DFT results

Within PET-OMat-S (machine-learned potential), the Zr(Mo) defect in A15 Mo3Sn [Pm-3n] (substituted fraction x = 1/24) is found to have a substitution energy E_sub of -0.68 eV.
Within LDA, P substituting for O (site 1 of 2) in MoO2 [R3m] (1 in 24) (remark: doubtful: it includes the strain energy of another functional's geometry) is found to have a substitution energy E_sub of 4.27 eV.
The Cd(Ga) defect (next to 1 Ga and 3 S) in InGa3Se3S [R3m] (substituted fraction x = 1/12) was studied in PET-OMat-S+D3(BJ) (machine-learned potential), where its substitution energy E_sub equals 0.65 eV.
The Sn(Mg) defect (next to 2 Ca and 10 Mg) in CaMg14Hf [P-6m2] (substituted fraction x = 1/28) was studied in PET-OMAD-S (machine-learned potential), where its substitution energy E_sub equals -0.86 eV.
K substituting for Na in NaAuO2 [P21/m] (1 in 8) was studied in PBEsol, where its substitution energy E_sub equals -0.04 eV.
Ge substituting for Mg in MgAl2O4 [I41/amd] (1 in 4) was studied in HSE06 (remark: doubtful: it includes the strain energy of another functional's geometry), where its substitution energy E_sub equals 6.11 eV.
Within PBEsol, the Mn(Ni) defect in L21 MgNi2Sb (substituted fraction x = 1/16) is found to have a substitution energy E_sub of 0.91 eV.
The B(C) defect (next to 2 Ta and 4 Ti) in TaTi3C4 [Pm-3m] (substituted fraction x = 1/16) was studied in N12 (remark: doubtful), where its substitution energy E_sub equals 0.32 eV.
Within r2SCAN, the Be(Li) defect (site 2 of 2) in hexagonal lithium peroxide (substituted fraction x = 1/16) is found to have a substitution energy E_sub of -1.17 eV.
Within r²SCAN+SOC, Pb substituting for Al (12-fold site) in Ti2Co3Al3 [P4mm] (1 in 12) is found to have a substitution energy E_sub of 1.89 eV.
The Sb(Si) defect in Fe-langasite Sr3Fe3Si2NbO14 (substituted fraction x = 1/6) was studied in BEEF-vdW (remark: not the ground state; doubtful: it includes the strain energy of another functional's geometry), where its substitution energy E_sub equals 5.74 eV.
Within SevenNet-0 (machine-learned potential), Mn substituting for Sn in 4H-SnS2 [P63mc] (1 in 18) (remark: doubtful: it includes the strain energy of another functional's geometry) is found to have a substitution energy E_sub of 0.02 eV.